Calculated properties

The reaction C6H5S* + H2O → PhSH + OH* at a full inhibitor layer of benzenethiol (bound by PhSH → C6H5S* + ½ H2; 1.9 per nm²) on bare Ru(0001) (1.57 nm² cell) was studied in optB88-vdW//r2SCAN+rVV10 (remark: r2SCAN+rVV10 missed its lab check on layers' densities and losses), where its activation energy E_a referenced to the adsorbed state equals 0.95 eV, its energy of the transition state with respect to the separated reactants equals 0.59 eV, its adsorbed-product state energy with respect to the isolated reactants equals 0.58 eV, its ΔE_r for non-interacting reactants going to non-interacting products equals 3.15 eV, its reaction energy between isolated reactants and isolated products, surface annealed equals 3.06 eV and its reaction energy for desorption of the gaseous product equals 2.57 eV.